First-principles data

According to DFT-HSE06, diffusion of interstitial P in orthorhombic YF3 (1- charge state) has a migration energy barrier along the [0 1 0] direction of 1.09 eV. At the DFT-r2SCAN level, a Ba5SrAu5(001) slab in C2/m (outermost layer half a plane of Ba, subsurface BaAu) shows a mean of the two principal surface stresses (tension positive) of 0.2 N/m. According to DFT-r2SCAN, the (10-11) surface of Ca3Mg2Cu2As4 in P-3m1 (ending in As over Ca, from the bulk band edges) has a conduction band minimum below the vacuum level of 3.0 eV. At the DFT-r2SCAN level, the (211) surface of quadruple perovskite SrCu3Fe4O12 in Im-3 (ending in O over O) shows a work function of 6.4 eV. At the DFT-HSE06 level, a LaMg2ZnP3(0001) slab in P63/mmc (outermost layer half a plane of ZnP, subsurface Mg, from the bulk band edges) shows a conduction band minimum below the vacuum level of 3.3 eV. At the RPA+ on HSE06's orbitals level, diffusion of interstitial N in InP (1+ charge state, unpaired electrons: 2) (remark: If the spin changes on the way, to 0 unpaired electrons, the barrier in r2SCAN could be as low as 1.08 eV; If the spin changes on the way, to 0 unpaired electrons, the barrier in HSE06 could be as low as 1.18 eV; The program warned of gap_may_close) shows a three-dimensional diffusion barrier of 1.65 eV. At the PBE0 level, a Ga–N defect pair (Ga(Al)–N(O)) in α-Al2O3 shows a binding energy E_b for Ga(Al)[0] + N(O)[3+] ⇌ (Ga(Al)–N(O))[3+] (energy cost of separating the pair) of 0.22 eV, a binding energy E_b for Ga(Al)[0] + N(O)[2+] ⇌ (Ga(Al)–N(O))[2+] (energy cost of separating the pair) of 0.21 eV, a binding energy E_b for Ga(Al)[0] + N(O)[+] ⇌ (Ga(Al)–N(O))[+] (energy cost of separating the pair) of 0.14 eV, a binding energy E_b for Ga(Al)[0] + N(O)[0] ⇌ (Ga(Al)–N(O))[0] (energy cost of separating the pair) of 0.11 eV and a binding energy E_b for Ga(Al)[0] + N(O)[-] ⇌ (Ga(Al)–N(O))[-] (energy cost of separating the pair) of 0.33 eV. According to r2SCAN with HSE06 band edges, the P self-interstitial in chalcopyrite GaAs0.5P0.5 has a free-to-bound emission linewidth at 300 K (electron capture in charge state 0) of 0.28 eV. According to r2SCAN with HSE06 band edges, a Li-for-Zn substitution in Zn4BeS5 in I-4m2 (site 4e at 0 0 0.2) (remark: further charges may be stable) has an acceptor ionization energy (0/-) of 0.30 eV and a charge-state transition level (0/-) under the CBM of 3.45 eV. At the r2SCAN+U level, a neutral vacancy on the Ti sublattice in ε-TiO (site 2d at 1/3 2/3 0.5, Ti-rich) shows an E_f (unrelaxed) of 2.14 eV and a change in total magnetic moment of 2.3 μB. At the DFT-HSE06 level, an orthorhombic Sc2W3O12(100) slab (outermost layer O, subsurface O and WO, from the bulk band edges) shows a valence band maximum below the vacuum level of 9.4 eV. At the DFT-HSE06 level, the Sc–vacancy pair moving on the Al sublattice in AlN (3- charge state) (remark: this method missed its lab check) shows a migration energy within the (0 0 1) plane of 2.50 eV. According to DFT-HSE06, S on O's site next to Sn on Hf's site in monoclinic HfO2 in P21/c (remark: a level of S_O–Sn_Hf may be missing) has a metastable charge-state transition level (5+/4+) referenced to the VBM of 0.18 eV, a metastable charge-state transition level (5+/4+) under the CBM of 5.50 eV, a metastable charge-state transition level (4+/3+) referenced to the VBM of 2.23 eV, a metastable charge-state transition level (4+/3+) under the CBM of 3.46 eV, a metastable charge-state transition level (3+/2+) referenced to the VBM of 0.91 eV and a metastable charge-state transition level (3+/2+) under the CBM of 4.78 eV. At the DFT-HSE06 level, the (110) surface of Ag2CdSiTeS3 in Cm (ending in half a plane of Te over Ag, from the bulk band edges) shows a valence band maximum below the vacuum level of 6.2 eV. At the r2SCAN with HSE06 band edges level, Si on Be's site in MgBeSi2P4 in I-4 (remark: further charges may be stable) shows an unpaired-electron count n_unp at a net charge of +2 of 0.00, an unpaired-electron count n_unp at a net charge of +1 of 1 and an unpaired-electron count n_unp at a net charge of 0 of 0.00. According to DFT-r2SCAN, the (40-1) surface of InCr5Se8 in Cm (ending in 2 Se over Cr and CrSe) has a work function of 5.2 eV. At the DFT-r2SCAN level, a NaPr2OsO6(010) slab in P21/c (outermost layer O, subsurface O, from the bulk band edges) (remark: 4f levels left out) shows a conduction band minimum below the vacuum level of 3.5 eV. At the r2SCAN+U level, a 6H-A Ba3NiSb2O9(0001) slab (outermost layer half a plane of Ni, subsurface BaO3) shows a local magnetic moment of the topmost Ni atoms of 1.53 μB. According to r2SCAN+rVV10, the (114) surface of Mg4Te3Se in P-4m2 (ending in Mg4Te3Se over Mg4Te3Se) has a mean of the two principal surface stresses (tension positive) of 0.2 N/m. At the DFT-r2SCAN level, a neutral Sr vacancy in SrGeTeO6 in P312 (Sr-rich) shows a formation enthalpy of 13.1 eV. According to DFT-r2SCAN, Hf4NbC4 in I4/m has a theoretical E_gap with SO coupling of 0.00 eV. According to r2SCAN with HSE06 band edges, a Cl-for-O substitution in ZnSO4 in Pnma (site 4c at 0.13 0.25 0.77) (remark: By its imaginary polar vibration the perfect crystal would distort at 0 K, and these numbers are for the undistorted form) has a charge-state transition level (+/-) referenced to the VBM of 3.22 eV and a charge-state transition level (+/-) under the CBM of 3.01 eV. At the r2SCAN+rVV10 level, the (010) surface of NdTe3 in Cmcm (ending in 2 Te over Nd) shows a cleavage energy E_cl of 22.7 meV/Å² and a mean of the two principal surface stresses (tension positive) of 0.0 N/m. At the r2SCAN+rVV10 with HSE06 band edges level, a Mg-for-Cu substitution in Cu2HgSiTe3S in Cm (in the growth that favours it most) shows a midgap formation energy of 1.10 eV.